Computed values

| Formula | Space group | System | Theory | Formation energy [eV/atom] |
|---|---|---|---|---|
| inverse spinel FeMn2O4 | Imma | - | GGA-PBE | -1.46 |
| tetragonal VRbO3 | P4mm | - | r²SCAN | -2.41 |
| orthorhombic V2As | Pmmn | treated as non-magnetic | r²SCAN | -0.52 |
| rhombohedral RhLiF6 | R-3 | - | r²SCAN | -2.01 |
| orthorhombic PdSrO3 | Cmcm | - | GGA-PBE | -1.41 |
| ZnTh2TiP2N8 | C2 | - | GGA-PBEsol | -1.16 |
| orthorhombic MoZrSi | Pnma | - | r²SCAN | -0.76 |
| rhombohedral NH3I | R-3m | - | r2SCAN+D4 | -0.29 |
| trigonal Re2NiO8 | P-3 | - | GGA-PBE | -1.52 |
| monoclinic Ti2CuRb2F12 | C2/m | - | r2SCAN+U | -3.22 |
| tetragonal Al2SrTe4 | I422 | - | r2SCANh | -1.05 |
| orthorhombic PtBi2O2S2 | Immm | - | HSE | -0.78 |
| trigonal Ba3C2N4Te | P-3m1 | - | r²SCAN | -1.13 |
| hexagonal In13Au9Sr4 | P-6m2 | - | r²SCAN | -0.56 |
| tetragonal RuKO2F | I4_1/a | - | r²SCAN | -1.59 |
| orthorhombic AuGdLa | Pnma | - | r²SCAN | -0.61 |